Calculated properties

Formula  Symmetry  System  Theory  Remark  Work function [eV]
TaVSi  P4/nmm  (100) facet, 15.8 Å thin film  r²SCAN+SOC  -  4.4
SrRh2Sn2  P4/nmm  (100) surface, 9.0 Å film  PBEsol  -  3.9
YAuSi  P-6m2  (11-20) facet, 8.5 Å thin film  LDA  -  4.2
Au8Sb  -  film with its surfaces parallel to the (110) planes, thickness of about 13 Å, with substitution of the outermost Au by Ag  EV93  -  3.6
Ca2AuGa  P4/mmm  (110) surface, 7.6 Å film  mBEEF  -  3.3
TeSe2  -  P substituting for Se in a sheet, 1 in 24  r2SCAN  -  5.4
BaY2O2  I4/mmm  (101) surface, 7.7 Å film  PBEsol  -  2.6
Ta8Cr  I4/mmm  (110) surface, 6.9 Å film  HSE06  -  5.0
VMnAl2  -  film with its surfaces parallel to the (110) planes, thickness of about 12 Å, with substitution of the outermost Al by Ga  PBEsol  doubtful  4.6
Y3Pt2Ni  P2_1/m  (010) facet, 8.7 Å thin film  r²SCAN+rVV10  -  3.6
YHfN2  R-3m  (11-20) facet, 4.9 Å thin film  HSE06  -  2.7
V4WIr5  P4/mmm  (110) facet, 7.7 Å thin film  HISS  -  5.0
Au2Sb  P6_3/mmc  (0001) facet, 8.6 Å thin film  r2SCAN  -  4.6
MoP2 (molybdenum diphosphide)  Cmc2_1  (100) facet, 4.7 Å thin film  LDA  -  4.5
LaNi2Zn5  Immm  (010) surface, 10.8 Å film  mBEEF  -  3.9
LaRhPdSbAs  -  (100) film, about 9 Å thick (on the ordered crystal's own axes)  HSE06  -  4.2